BiTeSe4 [P2/m] | optB86b-vdW | D_calc: 6.56 g/cm³ | energy relative to competing phases: 86 meV atom⁻¹ | density of states at the Fermi level: 0.49 per eV per atom